First-principles data

Formula; Symmetry; Case; Method; Remark; Result
silicon; Fd-3m; Ti_Si at the 30° Shockley partial, Burgers vector 1/6⟨112⟩, line along ⟨110⟩, glide plane (111), core structure: glide set, with its core atoms paired along the line, one defect per 15.4 Å of line; r2SCAN; this method missed its lab check; defect–dislocation binding energy for q = 0, positive for attraction 1.01 eV
W; Im-3m; interstitial S at the 1/2⟨111⟩ edge dislocation, Burgers vector 1/2⟨111⟩, line along ⟨112⟩, glide plane (110), one defect per 7.7 Å of line; PBEsol; the same calculation in r2SCAN missed its lab check; dislocation binding energy E_b (E_b > 0 means attraction) 6.16 eV
gallium nitride; P6_3mc; titanium on the gallium sublattice at a threading screw dislocation with b = [0001], Burgers vector [0001], line along [0001], lowest core structure found, one defect per 10.4 Å of line; HSE06 on r2SCAN geometries; the same calculation in r2SCAN missed its lab check in Si; defect–dislocation binding energy for q = +1, positive for attraction 0.96 eV
gallium phosphide; F-43m; zinc on the gallium sublattice at the Ga-core 90° Shockley partial dislocation, Burgers vector 1/6⟨112⟩, line along ⟨110⟩, glide plane (111), core structure: glide set, with the double-period reconstruction, one defect per 15.4 Å of line; r2SCAN; "this method missed its lab check in Si; includes the potential of a charged line, which depends on the cell"; "binding energy to the dislocation (positive = attractive) at a Fermi level 0.45 eV above the VBM 0.84 eV; binding energy to the dislocation (positive = attractive) at a Fermi level 1.27 eV above the VBM -0.08 eV"
ruthenium; P6_3/mmc; Ar replacing Ru at the 1/3⟨11-20⟩(0001) edge dislocation, Burgers vector 1/3⟨11-20⟩, line along ⟨1-100⟩, glide plane (0001), one defect per 9.3 Å of line; PBEsol; the same calculation in r2SCAN missed its lab check in other metals; dislocation binding energy E_b (E_b > 0 means attraction) 3.58 eV
molybdenum; Im-3m; bismuth replacing molybdenum at the pure edge (1/2)⟨111⟩ dislocation, Burgers vector 1/2⟨111⟩, line along ⟨112⟩, glide plane (110), one defect per 7.7 Å of line; r2SCAN on PBEsol geometries; this method missed its lab check in other metals; dislocation binding energy E_b (E_b > 0 means attraction) 1.85 eV
aluminum nitride; P6_3mc; indium on the aluminum sublattice at a threading screw dislocation with b = [0001], Burgers vector [0001], line along [0001], lowest core structure found, one defect per 10.0 Å of line; HSE06 on r2SCAN geometries; the same calculation in r2SCAN missed its lab check in Si; "binding energy to the dislocation (positive = attractive) at a Fermi level 1.8 eV above the VBM 2.08 eV; binding energy to the dislocation (positive = attractive) at a Fermi level 3.94 eV above the VBM 2.73 eV"
silicon carbide; P6_3mc; Cu substituting for Si at the C-core basal-plane 90° Shockley partial, 4H polytype, Burgers vector 1/3⟨1-100⟩, line along ⟨11-20⟩, glide plane (0001), core structure: glide set, with the double-period reconstruction, one defect per 12.3 Å of line; r2SCAN; this method missed its lab check in Si; "binding energy to the dislocation (positive = attractive) at a Fermi level 0.48 eV above the VBM 1.56 eV; binding energy to the dislocation (positive = attractive) at a Fermi level 2.4 eV above the VBM 1.14 eV"
gallium arsenide; F-43m; arsenic on the gallium sublattice at the Ga-core 30° Shockley partial dislocation, Burgers vector 1/6⟨112⟩, line along ⟨110⟩, glide plane (111), core structure: glide set, with its core atoms paired along the line, one defect per 16.0 Å of line; HSE06 on r2SCAN geometries; "the same calculation in r2SCAN missed its lab check in Si; includes the potential of a charged line, which depends on the cell"; "binding energy to the dislocation (positive = attractive) at a Fermi level 0.42 eV above the VBM 1.69 eV; binding energy to the dislocation (positive = attractive) at a Fermi level 1.27 eV above the VBM 1.10 eV"
iridium; Fm-3m; substitutional V on the Ir site at the 1/2⟨110⟩ 60° dislocation, Burgers vector 1/2⟨110⟩, line along ⟨110⟩, glide plane (111), one defect per 8.1 Å of line; PBEsol; the same calculation in r2SCAN missed its lab check in other metals; dislocation binding energy E_b (E_b > 0 means attraction) 0.21 eV
germanium; Fd-3m; germanium vacancy at the 90° Shockley partial dislocation core, Burgers vector 1/6⟨112⟩, line along ⟨110⟩, glide plane (111), core structure: glide set, with the double-period reconstruction, one defect per 16.1 Å of line; r2SCAN; this method missed its lab check in Si; "binding energy to the dislocation (positive = attractive) at a Fermi level 0.02 eV above the VBM 1.47 eV; binding energy to the dislocation (positive = attractive) at a Fermi level 0.24 eV above the VBM 1.40 eV"
titanium; P6_3/mmc; Ti vacancy at the pure-edge prismatic dislocation with an ⟨a⟩ Burgers vector, Burgers vector 1/3⟨11-20⟩, line along [0001], glide plane (1-100), one defect per 9.2 Å of line; RPBE on PBEsol geometries; the same calculation in r2SCAN missed its lab check in other metals; dislocation binding energy E_b (E_b > 0 means attraction) 1.69 eV
tantalum; Im-3m; interstitial boron atom at the 1/2⟨111⟩ screw dislocation, Burgers vector 1/2⟨111⟩, line along ⟨111⟩, one defect per 8.5 Å of line; RPBE on PBEsol geometries; the same calculation in r2SCAN missed its lab check; dislocation binding energy E_b (E_b > 0 means attraction) 0.65 eV
copper; Fm-3m; Mo_Cu at the 60° 1/2⟨110⟩ dislocation, Burgers vector 1/2⟨110⟩, line along ⟨110⟩, glide plane (111), one defect per 7.6 Å of line; PBEsol; the same calculation in r2SCAN missed its lab check; dislocation binding energy E_b (E_b > 0 means attraction) 0.18 eV
palladium; Fm-3m; interstitial fluorine atom at the 1/2⟨110⟩ edge dislocation, Burgers vector 1/2⟨110⟩, line along ⟨112⟩, glide plane (111), one defect per 9.5 Å of line; RPBE on PBEsol geometries; the same calculation in r2SCAN missed its lab check; dislocation binding energy E_b (E_b > 0 means attraction) 1.48 eV